First-principles data

PET-OMat-S (machine-learned potential) run on CuAu-type NiPt finished: atomic volume = 13.3 Å³/atom